Computed values

## Ag$_8$Sn(001) surface in I4/mmm, #139, 6.1 Å thick film
DFT-HSE06 results
remark: doubtful: it includes the strain energy of another functional's geometry
surface energy per unit area: 0.80 J m-2

## Hf2AlN in R-3m, (11-20) surface, 4.7 Å film
DFT-PBEsol results
surface energy per unit area: 2.11 J m-2

## BeP$_2$(001) surface in C2/c, #15, 7.5 Å thick film
DFT-PBEsol results
surface energy per unit area: 1.46 J m-2

## Mg$_4$PtSi$_2$(11$\bar{2}$0) surface in R$\bar{3}$m, #166, 6.6 Å thick film
r²SCAN+SOC results
remark: doubtful: it includes the strain energy of another functional's geometry
surface energy per unit area: 0.99 J m-2

## B20 AlPt(001) surface, 7.3 Å thick film
DFT-PBEsol results
surface energy per unit area: 1.63 J m-2

## LaPSc(100) surface in I4/mmm, #139, 8.3 Å thick film
r²SCAN+SOC results
remark: doubtful: it includes the strain energy of another functional's geometry
surface energy per unit area: 1.06 J m-2

## IrV$_5$(010) surface in Cmmm, #65, 12.5 Å thick film
r²SCAN+SOC results
surface energy per unit area: 3.29 J m-2

## GeNiSiY(001) surface in Cmcm, #63, 4.0 Å thick film
PET-OMat-S (machine-learned potential) results
surface energy per unit area: 1.27 J m-2

## AlCa$_2$NbO$_6$(010) surface in P2$_1$/c, #14, 8.1 Å thick film
DFT-HSE06 results
surface energy per unit area: 1.43 J m-2

## Na2CN2 in C2/m, (100) surface, 11.8 Å film
rev-vdW-DF2 results
remark: doubtful: it includes the strain energy of another functional's geometry
surface energy per unit area: 0.73 J m-2

## CaAuSb in P63mc, (10-10) surface, 12.1 Å film
DFT-r2SCAN results
surface energy per unit area: 0.82 J m-2

## CGaTi$_2$ MAX phase(10$\bar{1}$0) surface, 10.5 Å thick film
DFT-r2SCAN results
surface energy per unit area: 2.75 J m-2

## β-Si$_2$U(11$\bar{2}$0) surface in P6/mmm, #191, 4.0 Å thick film
DFT (LDA) results
remark: doubtful: it includes the strain energy of another functional's geometry
surface energy per unit area: 1.67 J m-2

## InZr$_2$(10$\bar{1}$0) surface in P6$_3$/mmc, #194, 8.7 Å thick film
PET-OMAD-S (machine-learned potential) results
surface energy per unit area: 1.78 J m-2

## Nb$_7$Ru(100) surface in I4/mmm, #139, 4.6 Å thick film
PET-OMat-S (machine-learned potential) results
surface energy per unit area: 2.18 J m-2

## Hf2Nb2CN3 in P2/m, (110) surface, 10.7 Å film
DFT-r2SCAN results
surface energy per unit area: 2.15 J m-2

## InLaPdPt(10$\bar{1}$0) surface in P6$_3$mc, #186, 4.0 Å thick film
DFT-r2SCAN results
surface energy per unit area: 1.34 J m-2

## MgMnAu2 in P4/mmm, (110) surface, 6.8 Å film
BLYP results
remark: doubtful: it includes the strain energy of another functional's geometry
surface energy per unit area: 0.76 J m-2

## C$_3$O$_2$Ti$_6$(110) surface in C2/m, #12, 13.0 Å thick film
MACE-MPA-0 (machine-learned potential) results
surface energy per unit area: 2.64 J m-2

## Ag$_2$LaZn(11$\bar{2}$0) surface in R$\bar{3}$m, #166, 4.6 Å thick film
PET-OMat-S (machine-learned potential) results
surface energy per unit area: 0.75 J m-2

## CoSc$_3$Zn$_2$(110) surface in P4/mmm, #123, 4.5 Å thick film
DFT-r2SCAN results
remark: doubtful
surface energy per unit area: 1.47 J m-2

## AlC$_2$Mn$_4$Sn(11$\bar{2}$0) surface in P$\bar{6}$m2, #187, 7.3 Å thick film
DFT-HSE06 results
remark: not the ground state; doubtful: it includes the strain energy of another functional's geometry
surface energy per unit area: 1.25 J m-2

## IrPt$_8$(001) surface in I4/mmm, #139, 3.9 Å thick film
DFT-r2SCAN results
surface energy per unit area: 2.09 J m-2

## AgAl$_2$Ti(100) surface in I$\bar{4}$m2, #119, 5.8 Å thick film
MACE-MPA-0 (machine-learned potential) results
surface energy per unit area: 1.48 J m-2

## Ru$_6$SbTi$_5$(001) surface in Immm, #71, 19.6 Å thick film
DFT-HSE06 results
remark: doubtful: it includes the strain energy of another functional's geometry
surface energy per unit area: 3.05 J m-2

## AuPt$_3$(110) surface in Pmmm, #47, 6.9 Å thick film
r²SCAN+SOC results
surface energy per unit area: 1.49 J m-2

## CuNi$_4$Sn(100) surface in C2/m, #12, 11.5 Å thick film
DFT-PBEsol results
surface energy per unit area: 2.33 J m-2

## GaMgSc(10$\bar{1}$0) surface in P$\bar{6}$2m, #189, 18.1 Å thick film
MACE-MPA-0 (machine-learned potential) results
surface energy per unit area: 1.29 J m-2

## AlTi(0001) surface in R$\bar{3}$m, #166, 9.1 Å thick film
r²SCAN+D3(BJ)-ATM results
surface energy per unit area: 0.89 J m-2

## Ba$_2$CuZn(11$\bar{2}$0) surface in R3m, #160, 8.9 Å thick film
r²SCAN+SOC results
remark: doubtful: it includes the strain energy of another functional's geometry
surface energy per unit area: 0.51 J m-2

## OPoSr$_2$(001) surface in P4/nmm, #129, 9.5 Å thick film
DFT-r2SCAN results
surface energy per unit area: 0.26 J m-2

## Ge$_4$Pd$_2$Pt(11$\bar{2}$0) surface in R$\bar{3}$m, #166, 9.8 Å thick film
HSE03 results
remark: doubtful: it includes the strain energy of another functional's geometry
surface energy per unit area: 0.95 J m-2